Crystal  Symmetry  System  Theory  Remark  Result
Bi₂CuSn  C2/m  at 0.5 GPa  PBE+D3(BJ)  -  DOS near EF (about ±0.2 eV) 0.515 states/eV per atom; average electron speed at the Fermi level 9.805 10⁵ m/s
Co₃Ni₃Cd₂N₂  P4mm  -  PBEsol  -  DOS near EF (about ±0.2 eV) 0.653 states/eV per atom; degree of spin polarisation around EF -26.06 %; max. atomic spin moment ms 1.011 μ_B; total energy with respect to the Pmmm-ordered phase -10.02 meV/atom
TiMoSe₂Te₂  -  2D sheet  PBE  -  DOS near EF (about ±0.2 eV) 0.569 states/eV per atom
Ti₃MoRuCo  P4mm  biaxial ε∥ = +1%, (001) plane  PBE  -  DOS near EF (about ±0.2 eV) 0.783 states/eV per atom; degree of spin polarisation around EF -5.87 %; max. atomic spin moment ms 0.587 μ_B; E_strained − E_unstrained 2.952 meV/atom; avg. in-plane stress (+ = tension) 3.492 GPa
B2NAs  P-3m1  on the lattice of B2NP  rev-vdW-DF2  -  DOS near EF (about ±0.2 eV) 0.260 states/eV per atom; average electron speed at the Fermi level 10.42 10⁵ m/s
CoCu₂Ni  P3m1  -  LDA  -  DOS near EF (about ±0.2 eV) 0.913 states/eV per atom; average electron speed at the Fermi level 3.180 10⁵ m/s; degree of spin polarisation around EF -60.58 %; max. atomic spin moment ms 1.544 μ_B
ZrSi₄C₃Ge₂  R3m  at 9 GPa  PBE  doubtful: the cells may differ in a second way, such as a distortion that only some of them made, so their differences needn't come from the stated change  DOS near EF (about ±0.2 eV) 0.359 states/eV per atom
VHfS₂Se₂  -  2D sheet, under an in-plane biaxial strain of +1%  PBEsol  -  DOS near EF (about ±0.2 eV) 0.542 states/eV per atom; degree of spin polarisation around EF 86.81 %; max. atomic spin moment ms 1.114 μ_B
GdCoNi₄  Cmmm  -  PBEsol  -  DOS near EF (about ±0.2 eV) 1.201 states/eV per atom; degree of spin polarisation around EF -53.14 %; max. atomic spin moment ms 6.718 μ_B
FeCo₃B₄  Pm  under uniaxial strain of +1.5% in the [001] direction  PBE  -  DOS near EF (about ±0.2 eV) 0.516 states/eV per atom; degree of spin polarisation around EF -44.99 %; max. atomic spin moment ms 1.076 μ_B; E_strained − E_unstrained 1.453 meV/atom; uniaxial tensile stress (negative in compression) 3.745 GPa
PbSiCSn  P3m1  -  PBE  -  DOS near EF (about ±0.2 eV) 0.325 states/eV per atom
Ag₃CuCo₂Sn₂  Amm2  +3% strain along [100], no Poisson relaxation  PBEsol  -  DOS near EF (about ±0.2 eV) 0.753 states/eV per atom; degree of spin polarisation around EF -47.36 %; max. atomic spin moment ms 1.316 μ_B; E_strained − E_unstrained 7.378 meV/atom; uniaxial tensile stress (negative in compression) 4.917 GPa